DFT results

Within HSE06 on r²SCAN geometries, titanium replacing silicon at the Shockley partial of 90° character in Si (silicon) [Fd-3m, No. 227] (Burgers vector 1/6⟨112⟩, line along ⟨110⟩, glide plane (111), core structure: glide set, with the double-period reconstruction, one defect per 15.4 Å of line) (remark: the same calculation in r2SCAN missed its lab check) is found to have a segregation energy to the dislocation with EF at VBM + 0.09 eV, sign chosen so that positive means attraction of 1.00 eV and a segregation energy to the dislocation with EF at VBM + 0.97 eV, sign chosen so that positive means attraction of 1.22 eV. Within DFT-r2SCAN, Ni_i at the 30° C-core Shockley partial in the basal plane of SiC (silicon carbide) [P63mc, No. 186] (4H polytype, Burgers vector 1/3⟨1-100⟩, line along ⟨11-20⟩, glide plane (0001), core structure: glide set, with its core atoms paired along the line, one defect per 12.3 Å of line) (remark: this method missed its lab check in Si; the core shifts or is rebuilt, so it depends on the defects' spacing) is found to have a segregation energy to the dislocation for charge state 0, sign chosen so that positive means attraction of 1.90 eV and a segregation energy to the dislocation for charge state +1, sign chosen so that positive means attraction of 1.80 eV.